Simulation summary

Calculations on solid-phase Ga2I6 (molecular crystal, space group P21/c, 2 formula units per primitive cell) with rev-vdW-DF2 yield an average Ga-I bond distance of 2.613 Å and a closest intermolecular I···I contact of 4.05 Å.